{"formula": "VNiRh2", "sg": "R-3m", "xc": "DFT-r2SCAN", "ρλ along the worst axis [×10⁻¹⁶ Ω m²]": 14.4, "charge-current spin polarization P_j [%]": -7}